Simulation summary

Q: What does DFT (r2SCAN) give for IrHf₂ [Pnma, no. 62]?
A: The magnetic moment is 0.0 μB per atom.

Task: estimate the r²SCAN+U result for Ni₄MgO₈ [R3m, no. 160].
Answer: magnetic moment 0.0 μB per atom

Q: What does r²SCAN+U give for Fe₆BeZnCa₈Si₁₆O₄₈ [C2, no. 5] (remark: the magnetic order is undecided)?
A: The magnetic moment is 0.1 μB per atom.

Q: What does DFT (r2SCAN) give for La₂Si₃O₉ [P1̄, no. 2]?
A: The magnetic moment is 0.0 μB per atom.

Task: estimate the DFT (r2SCAN) result for Ta₃AgO₈ [P2₁/c, no. 14].
Answer: magnetic moment 0.0 μB per atom

Q: What does r²SCAN+rVV10 give for ZnPdGd [P6̄2m, no. 189] (remark: the magnetic order is undecided)?
A: The magnetic moment is 0.0 μB per atom.

Q: What does vdW-DF3-opt2 give for SmGeO [R3̄m, no. 166] (remark: 4f moments left out)?
A: The magnetic moment is 0.0 μB per atom.

Q: What does DFT (r2SCAN) give for Ta₂LaSrO₃N₃ [P1, no. 1]?
A: The magnetic moment is 0.0 μB per atom.

Q: What does DFT (r2SCAN) give for AgIn12V3O28 [P1]?
A: The magnetic moment is 0.0 μB per atom.

Q: What does hybrid DFT (HSE06) give for CdCaBaSe₃ [Cmcm, no. 63]?
A: The magnetic moment is 0.0 μB per atom.

Q: What does HSEsol give for Cu₂SrGeSe₄ [Ama2, no. 40]?
A: The magnetic moment is 0.0 μB per atom.

Q: What does DFT (r2SCAN) give for Ba₈Zn₇PdC₈O₂₄F₁₆ [P6̄, no. 174]?
A: The magnetic moment is 0.0 μB per atom.

Q: What does DFT (r2SCAN) give for TmPaTc2 [Fm-3m] (remark: 4f moments left out)?
A: The magnetic moment is 0.0 μB per atom.

Q: What does r²SCAN+rVV10 give for tetragonal zircon VBiO₄?
A: The magnetic moment is 0.0 μB per atom.

Q: What does DFT (r2SCAN) give for WNi₂ZnO₆ [R3, no. 146]?
A: The magnetic moment is 0.0 μB per atom.

Task: estimate the DFT (r2SCAN) result for BeZn₂O₃ [Cc, no. 9].
Answer: magnetic moment 0.0 μB per atom

Q: What does DFT (r2SCAN) give for Cr3AlC2 [P63/mmc]?
A: The magnetic moment is 0.4 μB per atom.

Task: estimate the DFT (r2SCAN) result for Ga₄Pt₄Tb₃ [Immm, no. 71] (remark: 4f moments left out).
Answer: magnetic moment 0.0 μB per atom

Q: What does DFT (r2SCAN) give for YbBr2 [Pbca]?
A: The magnetic moment is 0.0 μB per atom.

Task: estimate the DFT (r2SCAN) result for Ni6AlTe2 [I4mm].
Answer: magnetic moment 0.0 μB per atom

Task: estimate the r²SCAN+rVV10 result for Al₁₀ZnO₁₆ [R3m, no. 160].
Answer: magnetic moment 0.0 μB per atom

Q: What does DFT (r2SCAN) give for PtZn₁₅O₁₆ [Cm, no. 8]?
A: The magnetic moment is 0.1 μB per atom.

Q: What does DFT (r2SCAN) give for WTi₄C₄N [R3̄m, no. 166]?
A: The magnetic moment is 0.0 μB per atom.

Task: estimate the r²SCAN+U result for hollandite Ti₆BaO₁₂ [I4/m, no. 87] (remark: the magnetic order is undecided).
Answer: magnetic moment 0.1 μB per atom

Q: What does r²SCAN+rVV10 give for Hg₅Se₄S [R3m, no. 160]?
A: The magnetic moment is 0.0 μB per atom.

Q: What does r²SCANh give for Al₁₈In₁₇BP₃₆ [Pm, no. 6]?
A: The magnetic moment is 0.0 μB per atom.

Task: estimate the DFT (r2SCAN) result for BaNdCuTe3 [Cmcm] (remark: 4f moments left out).
Answer: magnetic moment 0.0 μB per atom

Task: estimate the DFT (r2SCAN) result for MgAl(HPO₄)(PO₄)·2H₂O [P2₁, no. 4].
Answer: magnetic moment 0.0 μB per atom

Q: What does DFT (r2SCAN) give for PdNi₂Sc₆ [Immm, no. 71]?
A: The magnetic moment is 0.0 μB per atom.

Q: What does r²SCAN+U give for HoFe₃B₄O₁₂ [R32, no. 155] (remark: 4f moments left out)?
A: The magnetic moment is 0.0 μB per atom.

Q: What does r²SCAN+rVV10 give for MgCu₂SiSe₃S [Cm, no. 8]?
A: The magnetic moment is 0.0 μB per atom.

Task: estimate the DFT (r2SCAN) result for CaZr27Ti26C54 [P-1].
Answer: magnetic moment 0.0 μB per atom